At the HSE06-D3(BJ)//r2SCAN+rVV10 level, the ligand transfer F* + TiCl4 → Cl* + TiFCl3, which hands Cl to a top Hf atom (originally bonded to 5 F and 3 O) on fluorinated monoclinic HfO2(-111) surface at a F coverage of 18.3 nm⁻² (1.31 nm² cell) (remark: not checked against measurements; the starting site has a lower form; the surface is metastable, as it has a lower form) shows an energy of the most strongly bound state found (relative to the separated reactants) of -1.36 eV.
According to r2SCAN with a full core hole, an O atom (of a hydroxyl; neighbours Ga at 2.03 Å (which has 5 O), Zn at 2.04 Å (4 O), In at 2.16 Å (6 O); H at 0.994 Å; 0.99 Å from the defect) at interstitial H (charge +1; as a hydroxyl; nearest metals Zn at 2.4 Å, Ga at 2.5 Å, In at 2.7 Å, Zn at 2.8 Å and Zn at 2.9 Å) in amorphous In-Ga-Zn-O (In:Ga:Zn = 1:2:1) (1 eV broadening, energy scale calibrated to ZnO's measured peak) (remark: not checked against measurements; a learned potential made the glass) has a peak cross-section of the O K-edge absorption (1st of 3 peaks) of 1.10 Mb, a peak cross-section of the O K-edge absorption (2nd of 3 peaks) of 1.38 Mb and a peak cross-section of the O K-edge absorption (3rd of 3 peaks) of 1.06 Mb.
According to r2SCAN on HSE06 geometries, Cd_C in diamond (C) (charge 0, spin 1, about C3v symmetry, nucleus: C with 4 C at 1.50 to 1.57 Å, 1.5 Å from the atom with the most spin, mean of 6 alike) has a net spin on the atom (in its Voronoi cell) of 0.006 electrons.
According to r2SCAN, a Zn atom (bonded to 4 O; 2.60 Å from the defect) at interstitial H (charge -1; as a hydroxyl; nearest metals Zn at 2.3 Å, Zn at 2.5 Å, Zn at 2.5 Å, Zn at 2.6 Å and Ga at 2.9 Å) in amorphous In-Ga-Zn oxide (In:Ga:Zn = 1:1:4) (remark: not checked against measurements; a learned potential made the glass; it may ionize in a larger cell; metals trap two of the electrons, and in HSE06 such forms are almost never as stable as charge +1; includes a lasting rearrangement of the glass; without the cell's charged background, about 0.2 eV higher per unit of positive charge; with the core hole its sign may differ) has an initial-state Zn 1s binding-energy shift (relative to its element's mean in the defect-free film) of 0.36 eV and an initial-state Zn 1s binding-energy shift (relative to the same atom without the defect) of 0.09 eV.
At the PBE0-D3(BJ)/SMD//B3LYP-D4 level, the aqueous cleavage of the Si-O bond of Si(CH3)(OH)2-OSiH3 (a cluster model of a low-k organosilicate) by water (helped by acetic acid) (3 further explicit waters, etchant at 1 mol/L, associative path) (remark: this method missed its lab check) shows a Gibbs energy of the reactant complex relative to the separated reactants (25 °C) of 10.9 kJ/mol, a Gibbs energy of the intermediate relative to the separated reactants (adduct, 25 °C) of 72.2 kJ/mol, a Gibbs energy of the second transition state relative to the separated reactants (Si-O breaks and 2 H transfers, 25 °C) of 87.8 kJ/mol and a Gibbs energy of the product complex relative to the separated reactants (25 °C) of 17.3 kJ/mol.
According to PBEsol + Landauer transport, magnesium substituting for Al at the (211) twin boundary in θ-CuAl2 (2.71 solute atoms per nm²) (remark: the same calculation in r2SCAN missed its lab check on pure metals' clean boundaries; may include another fault beside the boundary; may not be converged) has a specific resistance added to the clean boundary's of 0.108 fΩ m², a specific resistance of 0.975 fΩ m², a mean electron reflection probability of 49.0 % and a Landauer conductance per area of 0.5031 ×10¹⁵ S/m².
At the ωB97X-D3(BJ) level, the product complex of the gas-phase ligand exchange Cu(dmap)2 + Al(CH3)3 → Cu(dmap)(CH3) + Al(dmap)(CH3)2 (doublet; dmap: 1-dimethylamino-2-propoxide) shows a Cu-O distance (bond that the reaction breaks) of 2.16 Å, a Cu-O Mayer bond order (bond that the reaction breaks) of 0.46, a Al-C distance (bond that the reaction breaks) of 4.38 Å, a Al-C Mayer bond order (bond that the reaction breaks) of 0.00, a Cu-C distance (bond that the reaction forms) of 1.96 Å and a Cu-C Mayer bond order (bond that the reaction forms) of 1.03.
According to optB88-vdW//rev-vdW-DF2, the reaction MoHCp(CO)3* → MoH(cyclo[CCHCHCHCH])(CO)3* + H* on Mo(110) precovered with 1.7 (Cp) per nm² (1.75 nm² cell) (remark: the same calculation in rev-vdW-DF2 missed its lab check on clean surfaces' barriers; the barrier may be too high, as the path starts above the reactants' lowest state) has an energy of the transition state relative to the gas-phase reactant of -3.61 eV.
According to LAK on r2SCAN geometries, an O atom (bonded to 3 In; 3.56 Å from the defect) at an O vacancy (charge 0; the missing O was bonded to 2 In and 1 Ga; nearest metals Ga at 1.5 Å, In at 1.6 Å, In at 2.3 Å, In at 3.2 Å and In at 3.5 Å) in amorphous In-Ga-Zn-O (In:Ga:Zn = 10:1:1) (remark: such values missed their lab check; a learned potential made the glass) has a quadrupole coupling C_Q of ¹⁷O of 4.42 MHz.
According to ωB97X-D3(BJ), gaseous IrH(EtCp)(GeH3) has a dipole moment of 4.59 D.
According to HSE06, interstitial Ir in wurtzite GaN (P63mc) (charge 0, spin 1/2, about Cs symmetry, nucleus: N with 3 Ga at 1.88 to 2.02 Å and 1 Ir at 1.99 Å, 1.99 Å from the atom with the most spin, mean of 2 alike) has a net p spin on the atom (in its PAW sphere) of 0.124 electrons.
At the PBEsol level, the band of the Si-O stretch of OH bonded to Si (mixed with the bend of OH bonded to Si; motion of the slab's own bonds; the higher in wavenumber of 2 such; 3 modes per cell) at the reacting site before the step O-H* + HfCl4 → O-HfCl3* + HCl on Si0.5Ge0.5(100) with OH bonded to each dimer's Si and H bonded to its Ge, alternating from side to side along the dimer row (1.2 nm² cell) (remark: one random arrangement of the alloy) shows a harmonic wavenumber (intensity-weighted mean) of 857 cm-1.
At the HSE06//r2SCAN+rVV10 level, the reaction HF(g) → HF(surface, split or whole) on fluorinated α-Al2O3 (0001) surface with 15.3 bridging F/nm², after uptake of 4.4 HF/nm² (1.37 nm² cell) (remark: not checked against measurements; a rebuilt layer, which a real surface needn't reach) shows a mean reaction energy (from zero up to this coverage) of -0.64 eV and a mean reaction energy (from 2.9 per nm² up to this coverage) of -0.78 eV.
According to PBEsol with a finer k-mesh on r2SCAN+rVV10 geometries, a short-circuited W(110)/Hf0.5Zr0.5O2(001)/W(110) capacitor with a polar Pca2_1 film (8 cation planes thick, ordered alloy, bcc W strained to fit the film, abrupt single-domain model, polarization counted from cubic fluorite, with 1/2 O removed for each outermost cation at its top interface, at the bottom electrode) (remark: the same calculation in r2SCAN+rVV10 missed its lab check; includes any change in the interface's bonding) has a change in the electron barrier on polarization switching (pointing away from the electrode minus toward it) of -0.52 eV.
According to rev-vdW-DF2, the band of the symmetric Ge-B stretch of BH2 bonded to two Ge (one mode per cell) at the reacting site after the step B2H6(g) → BH3* + BH3(g) (at the two atoms of one dimer (bare Ge and bare Ge)) on otherwise H-covered Ge(001)-2×1 (2.6 nm² cell) (remark: the product may have lower forms) has a mean length of the stretching bonds of 2.206 Å.
At the r2SCAN level, an O atom (bonded to 4 In; 2.92 Å from the defect) at an O vacancy (charge +2; the missing O was bonded to 3 In; nearest metals In at 1.9 Å, In at 2.1 Å, In at 3.0 Å, In at 3.6 Å and In at 3.7 Å) in indium zinc oxide (amorphous, 5 In per 1 Zn) (remark: not checked against measurements; a learned potential made the glass; includes a lasting rearrangement of the glass; without the cell's charged background, about 0.2 eV higher per unit of positive charge; with the core hole its sign may differ) shows an initial-state O 1s binding-energy shift (relative to its element's mean in the defect-free film) of 0.05 eV and an initial-state O 1s binding-energy shift (relative to the same atom without the defect) of 0.00 eV.
According to PBEsol on HSE06 geometries, a nearest-neighbor La_Hf–W_Hf pair in ordered Hf0.5Zr0.5O2 (Pc, no. 7) (polar orthorhombic phase, Hf and Zr in alternate (001) planes, charge -2, spin 3/2, about C1 symmetry, nucleus: La with 8 O at 2.23 to 3.00 Å, part of the defect, 3.44 Å from the atom with the most spin) has a net spin on the atom (in its Voronoi cell) of 0.012 electrons.
At the ωB97X-D3(BJ) level, the gas-phase product complex Rh(N(CH3)2)Cl2·Al(N(CH3)2)2Cl from the ligand exchange RhCl3 + Al(N(CH3)2)3 (singlet) shows a Al-Cl distance (bond that the reaction forms) of 2.12 Å and a Al-Cl Mayer bond order (bond that the reaction forms) of 1.14.
According to LAK on r2SCAN geometries, a Ga atom (bonded to 4 O; 3.36 Å from the defect) at an O vacancy (charge +2; the missing O was bonded to 3 In; nearest metals In at 2.0 Å, In at 2.3 Å, In at 2.4 Å, Ga at 3.1 Å and Ga at 3.4 Å) in amorphous In-Ga-Zn oxide (In:Ga:Zn = 3:2:1) (remark: such values missed their lab check; a learned potential made the glass; the sign means little, as η is near 1) has a quadrupole coupling C_Q of ⁷¹Ga of 9.4 MHz.
At the rev-vdW-DF2 level, a single W adatom on TiN(111), with a full layer of NH in the places of the next N (remark: the same calculation in r2SCAN+rVV10 missed its lab check on metal adatoms; the adatom is metastable, as it's lower once it enters or rearranges the surface; it has partly or wholly broken a bond of the surface; an idealized termination) shows an adsorption energy from the free atom (negative if bound) of -6.507 eV.
According to RPBE on rescaled r2SCAN geometries, the bound C–vacancy pair, with the vacancy on the Al site, in Al1 Mo3 (Pm-3n, no. 223) (C next to 6 Mo) (remark: not checked against measurements) has a binding energy of interstitial C to the vacancy (positive if they attract, without zero-point energy) of 1.75 eV and a binding energy of interstitial C to the vacancy (positive if they attract, with zero-point energy from r2SCAN) of 1.80 eV.
At the r2SCAN+rVV10 on rescaled r2SCAN geometries level, the bound Cl–vacancy pair, with the vacancy on the Nb site, in N3 Nb4 (I4/mmm, no. 139) (the lowest of the inequivalent Nb sites, Cl next to 5 Nb and 8 N, including the vacancy's formation, Cl taken from HCl with release of H2, removed Nb referred to the pure element) (remark: not checked against measurements) shows a solution energy (without zero-point energy) of 2.33 eV and a solution energy (with zero-point energy from r2SCAN) of 2.33 eV.
According to ωB97M-V//ωB97X-D3(BJ), the gas-phase dissociation P(OH)(OiPr)2⁺ → P(OH)(OiPr)⁺ + OiPr (remark: not checked against measurements) has a dissociation energy at 0 K of 2.46 eV.
At the B3LYP-D4/C-PCM level, the intermediate in the aqueous cleavage of the Si-O bond of Si(CH3)(OH)2-OSi(OH)3 (a cluster model of a low-k organosilicate) by HO2⁻ (keeping its O-O bond) (3 further explicit waters, etchant at 1 mol/L, associative path; at this point: adduct) shows a Si-O distance (bond to the leaving group) of 1.664 Å.
At the HSE06 level, a nearest-neighbor S_O–Sn_Si pair in low quartz (SiO2) (net spin 0 μB at charge +2 and 1 μB at charge +1, in a metastable form at charge +1) (remark: it has rearranged away from the named sites; one charge is never the lowest (negative U)) shows a transition level above valence band (+2/+1) of 2.07 eV and a transition level below conduction band (+2/+1) of 5.75 eV.
According to HSE06 on r2SCAN+rVV10 geometries, γ-InSe (R3m) with 3.12 % of the Se atoms substituted by Cl, i.e. 5.3×10²⁰ Cl per cm³ (bulk layered crystal, periodic array of neutral dopants, site beside 3 In (in its layer's upper half, along z), at the undoped r2SCAN+rVV10 lattice, no spin-orbit coupling) (remark: this method missed its lab check) has an optical effective mass along c (undoped host with as many electrons in rigid bands) of 0.320 m_e and an optical effective mass perpendicular to c (undoped host with as many electrons in rigid bands) of 0.336 m_e.
At the HISS level, H at an interstitial site in amorphous In-Hf-Zn oxide (In:Hf:Zn = 3:1:2 at. ratio) (145-atom sample no. 5) (remark: a learned potential made the glass; the activation energy is too high, to judge by measurements on In-Ga-Zn oxides) shows a long-range migration barrier from the deepest site (charge +1) of 1.33 eV.
At the RPBE//rev-vdW-DF2 level, Si2H6* → 2 SiH3* over Si-terminated TaSi2(10-12) bearing 7.9 CH3O per nm² (1.53 nm² cell) (remark: the layer has a lower arrangement that the search missed; the surface itself rearranges; counts from the reactant's rearranged layer; the top may be too high, as its layer is in a higher form than the reactant's; the search may have missed a lower arrangement of the layer; may include a further rebuilding of the surface; any barrier to entering the layer is left out) shows an energy of the transition state relative to the gas-phase reactant of 3.30 eV.
At the transition-state theory with Eckart tunneling on PW6B95-D3(BJ)//ωB97X-D3(BJ) level, the gas-phase protolysis GeH2F2 + HF → GeHF3 + H2 (remark: the same calculation in ωB97M-V missed its lab check on rates) shows a log10 of the rate constant in cm³ molecule⁻¹ s⁻¹ (100 °C, high-pressure limit) of -31.4, a log10 of the rate constant in cm³ molecule⁻¹ s⁻¹ (200 °C, high-pressure limit) of -27.5, a log10 of the rate constant in cm³ molecule⁻¹ s⁻¹ (300 °C, high-pressure limit) of -24.8 and a log10 of the rate constant in cm³ molecule⁻¹ s⁻¹ (400 °C, high-pressure limit) of -22.9.
According to r2SCAN+rVV10, a top Zr atom (originally bonded to 6 F) carrying 1 TMEDA (TMEDA = tetramethylethylenediamine) on ZrF4 in amorphous form (1.39 nm² cell) (remark: one site of one small amorphous model) has a Bader charge of the Zr atom of 2.81 e, a total Bader charge of the ligands of 0.30 e, an outward displacement of the Zr atom of 0.03 Å, a length of the Zr atom's shortest bond to the surface of 2.11 Å and a number of the Zr atom's remaining bonds to the surface of 5.
According to DD-r2SCAN, Au on Zn's site in wurtzite ZnO (P63mc) (net spin 1 μB at charge 0 and 0 μB at charge -1) (remark: from an extrapolated curve; such barriers missed their lab check, and real ones can be far lower) has a classical capture barrier from the configuration-coordinate curves (hole capture at charge -1) of 0.63 eV.
According to r2SCAN, an In atom (bonded to 5 O; 2.85 Å from the defect) at interstitial H (charge -1; as a hydroxyl; nearest metals In at 2.6 Å, Zn at 2.8 Å, In at 2.8 Å, In at 2.9 Å and In at 3.0 Å) in amorphous In-Ga-Zn oxide (In:Ga:Zn = 3:1:1) (remark: not checked against measurements; a learned potential made the glass; it may ionize in a larger cell; metals trap two of the electrons, and in HSE06 such forms are almost never as stable as charge +1; includes a lasting rearrangement of the glass; without the cell's charged background, about 0.2 eV higher per unit of positive charge; with the core hole its sign may differ) has an initial-state In 1s binding-energy shift (relative to its element's mean in the defect-free film) of -0.29 eV and an initial-state In 1s binding-energy shift (relative to the same atom without the defect) of 0.15 eV.